a-HfO2 on a-InGa3Zn2O8, added F atom (bonded to 1 Ga at 1.92 Å, 1 Zn at 1.96 Å and 1 Hf at 2.60 Å; 0.8 Å into the amorphous InGa3Zn2O8 from the interface) at an O vacancy with added F (charge +1; 0.8 Å into the amorphous InGa3Zn2O8 from the interface) in a stack; DFT-HSE06 (remark: one small model of the interface; includes a wider rearrangement of the stack); q_IAO(F) in the ground state -0.59 e
SiO2/Si0.75Ge0.25(001) strained to Si, added F atom (bonded to 1 Si at 1.58 Å; 5.8 Å into the amorphous SiO2 from the interface) at an O vacancy with added F (charge 0; spin moment 1 μB; 3.8 Å into the amorphous SiO2 from the interface) in a stack; DFT-HSE06 (remark: one small model of the interface; the alloy is an ordered stand-in); q_IAO(F) in the ground state -0.54 e